First-principles data

Compound; Symmetry; Functional; Remark; Formation energy from the elements [eV atom⁻¹]
ScNbZr6; P-6m2; BEEF-vdW; -; 0.05
Ag2SnSiTe4; Ama2; DFT-r2SCAN; doubtful: it includes the strain energy of another functional's geometry; -0.02